Computed values

* tetragonal Ni6SnSb [P4/mmm]: r2SCAN distance between nearest nickel atoms 2.60 Å, minimum nickel–antimony bond distance d_min 2.60 Å, minimum nickel–tin bond distance d_min 2.61 Å
* orthorhombic Ba2Pt2Zn [Immm]: r2SCAN Ba 5p electron count per atom (filled states) 6.0, centre of gravity of the occupied Ba 5p states with respect to the Fermi energy -13.99 eV, Pt 5d electron count per atom (filled states) 9.4, centre of gravity of the occupied Pt 5d states with respect to the Fermi energy -3.03 eV, Zn 3d electron count per atom (filled states) 10, centre of gravity of the occupied Zn 3d states with respect to the Fermi energy -7.47 eV
* cubic In4GeSe4 [Pa-3]: r2SCAN+rVV10 shifted to the HSE06 gap zero-frequency electronic refractive index 2.96, ε_inf 8.74, real refractive index (589 nm) 3.37, direct absorption onset at α = 1 μm⁻¹ 1.56 eV, theoretical absorption edge offset above Eg 0.03 eV, direct absorption onset at α = 10 μm⁻¹ 2.69 eV
* monoclinic Sr2LuOsO6 [P21/c]: r2SCAN mean combined spin moment of each Os atom and the polarization it induces 2.88 Bohr magnetons
* LaYMgIn [F-43m]: r2SCAN enthalpy of formation -0.41 eV/atom
* orthorhombic CePd2Sn3 [Pbcm]: r2SCAN enthalpy of formation -0.69 eV/atom
* orthorhombic EuPdZn [Pnma]: r2SCAN enthalpy of formation -0.65 eV/atom
* rhombohedral Cr2Te2Se [R-3m]: r2SCAN+rVV10 mean Cr Bader volume 11.8 Å³, mean Te Bader volume 35.0 Å³, mean Se Bader volume 25.1 Å³
* rhombohedral RbKV2Br8 [R-3]: r2SCAN+U+rVV10 hole effective mass mh* in the (001) plane 13 m_e, hole effective mass along the c axis 6.5 m_e
* triclinic La2Ti3O9 [P-1]: r2SCAN shifted to the HSE06 gap refractive index at 589 nm for light polarized at 18° to b 2.10, RI at 589 nm (43° from the c axis) 2.17, n (λ = 589 nm, E at 28° to a) 2.20
* cubic LiAg2Ge [Fm-3m]: r2SCAN (remark: metallic, and in good metals electrons carry most of the heat) κe (Wiedemann–Franz, 300 K) 55 W/(m K), Pugh's ratio B/G 3.07, vl 3.78 km/s, transverse wave speed cT 1.80 km/s, average sound speed v_avg 2.03 km/s, Debye temperature 239 K, κL,min 0.64 W/(m K)
* Y2Ge3 [Immm]: r2SCAN incompressibility 80 GPa
* NbMn4Pt15 [P4/mmm]: r2SCAN average net Bader charge per Nb atom 1.75 e, average net Bader charge per Mn atom 1.12 e, average net Bader charge per Pt atom -0.41 e
* monoclinic Fe6O5F7 [C2]: r2SCAN+U valence band edge splitting ΔEv between spin channels 0.84 eV, conduction band edge splitting ΔEc between spin channels 0.07 eV
* rhombohedral TlAg2MoCl6 [R-3]: r2SCAN+U+rVV10 mean energy of the filled molybdenum 4d states measured from the valence band edge -2.99 eV, Cl 3p electron count per atom (filled states) 5.5, mean energy of the filled chlorine 3p states measured from the valence band edge -2.84 eV
* rhombohedral ScIn2CrO6 [R3]: r2SCAN+U net spin moment 0.00 μB/atom